With GGA-PBEsol, we obtain for IrPd2NiGe2 (P-4m2) (+1.6% uniaxial strain along [001]) a calculated band-gap energy of 0.00 eV.